r2SCAN+rVV10 run on slab model of the orthorhombic Pca21 Hf0.5Zr0.5O2 (111) surface (free-standing, 5 cation layers), polarization along c, alternating Hf and Zr planes, 2 O replaced by NH per 45 Å² cell on each surface (remark: not checked against measurements; includes the effect of the field from its faces' net charge) finished: excess normal force per unit width per face along the 7.14 Å cell edge (positive in tension) = 2.31 N/m, excess stress per surface transverse to the 7.14 Å cell edge (positive values tensile) = 2.77 N/m, magnitude of the excess stress σxy per face (x along the 7.14 Å cell edge) = 0.02 N/m